DFT results

CoPt (110) in I41/amd, 9.2 Å thick by r²SCAN → total magnetic moment per atom 1.2 μB/atom